GdBi7MnGe7Te20 (#8) by PBE0 => Eg (PBE0) 1.72 eV
bixbyite gadolinia by PBE0 => Eg (PBE0) 5.87 eV; vs experiment: band gap 5.3 eV (approximate)